First-principles data

At the r²SCAN+SOC level, the Ti(Hf) defect in Hf4Co7Ge6 (hafnium cobalt germanide) [Im-3m] (1 of 8 replaced) shows a DOS within ~0.4 eV of E_F of 0.519 states/eV per atom. At the HSE06+D3(BJ) level, NbW3S7Se [Cm] shows a DOS within ~0.4 eV of E_F of 0.209 states/eV per atom. According to DFT-PBEsol, Nb3S [Pm-3n] has a DOS within ~0.4 eV of E_F of 0.553 states/eV per atom. According to DFT-PBEsol, the Ga(B) defect in Fe2B (iron boride) [I4/mcm] (with 6.25% gallium) has a DOS within ~0.4 eV of E_F of 0.860 states/eV per atom, a spin polarization around the Fermi energy of -8.56 %, a total spin magnetic moment of the cell of 54.37 μB and a highest spin moment of any atom of 1.786 μB. At the DFT-r2SCAN level, Sn substituting for Ga (next to 6 Mg and 3 Sc) in MgScGa [P31m] (1 in 9) shows a DOS within ~0.4 eV of E_F of 0.507 states/eV per atom. According to DFT-r2SCAN, the neutral v(Ge) defect in BaAu2GeSn [P4/nmm] (supercell size: 30 atoms) has a DOS within ~0.4 eV of E_F of 0.400 states/eV per atom. According to DFT-HSE06, the Lu(Sn) defect in intermetallic IrSn [P-3m1] (1 of 18 replaced) has a DOS within ~0.4 eV of E_F of 0.299 states/eV per atom. According to HLE17, the neutral v(Rh) defect in intermetallic Y4Ru3Rh [P4/mmm] (supercell size: 32 atoms) has a DOS within ~0.4 eV of E_F of 0.573 states/eV per atom. At the r²SCAN+SOC level, the neutral Sn(Ag) defect (12-fold site) in intermetallic Ag5InSn [P4/mmm] (supercell size: 28 atoms) (remark: doubtful) shows a DOS within ~0.4 eV of E_F of 0.319 states/eV per atom. According to DFT-PBEsol, the Hf(Y) defect in YPtSi (yttrium platinum silicide) [Pnma] (1 of 8 replaced) has a DOS within ~0.4 eV of E_F of 0.401 states/eV per atom. According to HSE12s, intermetallic LaRhGa5 [P4/mmm] has a DOS within ~0.4 eV of E_F of 0.268 states/eV per atom. According to r²SCAN+SOC, CaPd6Cu6 [C2/m] has a DOS within ~0.4 eV of E_F of 0.341 states/eV per atom. At the SCAN+rVV10 level, the Pb(Ga) defect in V2GaC MAX phase (1 of 8 replaced) shows a DOS within ~0.4 eV of E_F of 0.600 states/eV per atom. At the DFT (LDA) level, Cu substituting for Mg in MgZrIn6 [P4/mmm] (1 in 4) shows a DOS within ~0.4 eV of E_F of 0.478 states/eV per atom. According to r²SCAN+D3(BJ), the neutral v(In) defect in intermetallic Ti3In [Fm-3m] (supercell size: 32 atoms) (remark: doubtful: the run may have ended in a false, metastable or unconverged electronic or spin state) has a DOS within ~0.4 eV of E_F of 0.847 states/eV per atom, a spin polarization around the Fermi energy of -7.73 %, a total spin magnetic moment of the cell of 31.21 μB and a highest spin moment of any atom of 1.659 μB. According to optB88-vdW, Sr2Rh4PdSb3 (strontium rhodium palladium antimonide) [P-4m2] has a DOS within ~0.4 eV of E_F of 0.738 states/eV per atom.